Simulation summary

amorphous In-Ga-Zn oxide (In:Ga:Zn = 3:1:2), In atom (with a share of the trapped electrons; neighbours O at 2.20, 2.26, 2.28, 2.40 and 2.59 Å; nearest metal In at 2.90 Å; 2.02 Å from the defect) at an O vacancy (charge 0; the missing O was bonded to 4 In; nearest metals In at 2.0 Å, In at 2.1 Å, In at 2.2 Å, In at 2.6 Å and Ga at 3.5 Å) | r²SCAN (remark: such values missed their lab check, which had only other elements; a learned potential made the glass; includes a lasting rearrangement of the glass) | ¹¹⁵In quadrupolar coupling constant C_Q: -174 MHz | η (EFG): 0.41
amorphous In-Ga oxide (In:Ga = 2:1), In atom (bonded to 6 O; 2.76 Å from the defect) at interstitial H (charge +1; as a hydroxyl; nearest metals In at 2.5 Å, In at 2.5 Å, In at 2.8 Å, In at 3.0 Å and In at 3.1 Å) | r²SCAN (remark: such values missed their lab check, which had only other elements; a learned potential made the glass; the sign means little, as η is near 1) | ¹¹⁵In quadrupolar coupling constant C_Q: 277 MHz | η (EFG): 0.90